formula, space group, theory, electron mean free path λ at 300 K (r2SCAN) [nm]
MgCu2Ga3, "Immm, No. 71", "phonons alone in r2SCAN, at 300 K", 8.2
Hf2Nb2C3, C2/m, "phonons alone in r2SCAN, at 300 K", 9.2
BaSn2, "P6_3/mmc, No. 194", "phonons alone in r2SCAN, at 300 K", 5.8
Zr4GaN2, Cmcm, "phonons alone in r2SCAN, at 300 K", 6.2
Y4Mg3Ir2, P2/m, "phonons alone in r2SCAN, at 300 K", 4.1
anti-Th3P4-type Nd4Sb3, -, "phonons alone in r2SCAN, at 300 K", 1.9
Mg2Au, P4/mmm, "phonons alone in r2SCAN, at 300 K", 15.3
B1 hafnium nitride, -, "phonons alone in r2SCAN, at 300 K", 4.4
Hf2NbC3, "P-3m1, No. 164", "phonons alone in r2SCAN, at 300 K", 5.6
Th6NiC4, "Cmcm, No. 63", "phonons alone in r2SCAN, at 300 K", 1.8
ScPtIn, "P-62m, No. 189", "phonons alone in r2SCAN, at 300 K", 3.9
SmPtGe, "Pnma, No. 62", "phonons alone in r2SCAN, at 300 K", 4.3
Er3CSe2, "Immm, No. 71", "phonons alone in r2SCAN, at 300 K", 3.6
ZrCu4Si2, "P4_2/mnm, No. 136", "phonons alone in r2SCAN, at 300 K", 8.6
Ti2V2C3, "C2/c, No. 15", "phonons alone in r2SCAN, at 300 K", 5.5